First-principles data

When an O atom (bonded to 2 Ga and 1 Zn; 3.97 Å from the defect) at an O vacancy (charge 0; the missing O was bonded to 3 Ga; nearest metals Ga at 1.4 Å, Ga at 1.7 Å, Ga at 2.4 Å, Ga at 3.5 Å and In at 3.6 Å) in amorphous phase of In-Ga-Zn-O with 1:4:1 cation stoichiometry is calculated with r²SCAN (remark: such values missed their lab check; a learned potential made the glass), the ¹⁷O quadrupole coupling constant (C_Q) is 5.55 MHz and the electric field gradient asymmetry parameter is 0.64.
When the band of the O-H stretch of hydrogen-bonded OH bonded to two Hf (the lower in wavenumber of 2 such; one mode per cell) at the reacting site after the step O-HfCl3* + H2O → O-HfCl2(OH)* + HCl (earlier: HfCl4 binds at O-H and loses Cl as HCl) on amorphous HfO$_{2}$ slab bearing 6.7 OH per square nanometer of surface (1.2 nm² per periodic cell) is calculated with rev-vdW-DF2 (remark: such values missed their lab check in r2SCAN+rVV10; one small patch, and a learned potential made the glass; the product may have lower forms), the harmonic vibrational wavenumber ν̃ is 2503 1/cm.